First-principles data

Crystal & Symmetry & System & Theory & Result \\
\hline
NbWMo2S8 & Cm & - & vdW-DF-cx & theoretical band-gap energy 0.00 eV \\
CdMg2O4Zn & Amm2, No. 38 & +2.4% biaxial strain in the (001) plane & PBEsol & theoretical direct band gap 1.434 eV \\
Al2Cu3Pt3 & R-3m, No. 166 & - & r2SCAN & E_f -0.53 eV atom⁻¹ \\
N2SnZn & P-6m2, No. 187 & - & vdW-DF-cx & average volume per atom 14.8 Å^3/atom \\